Li4TaN3 in No. 73 (at 300 K) was studied in r²SCAN, where its lattice thermal conductivity (a) equals 6.8 W/(m K), its lattice thermal conductivity (b) equals 6.5 W/(m K) and its lattice thermal conductivity (c) equals 6.2 W/(m K).
Tl2SrO4 in Pnma (at 300 K) was studied in r²SCAN, where its lattice thermal conductivity equals 2.5 W/(m K), its isotopically pure lattice thermal conductivity equals 2.5 W/(m K), its lattice thermal conductivity in 100 nm grains equals 2.1 W/(m K), its lattice thermal diffusivity equals 1.0 mm²/s, its isochoric heat capacity equals 2.48 MJ/(m³ K) and its heat capacity weighted anharmonic linewidth percent of frequency equals 4.3.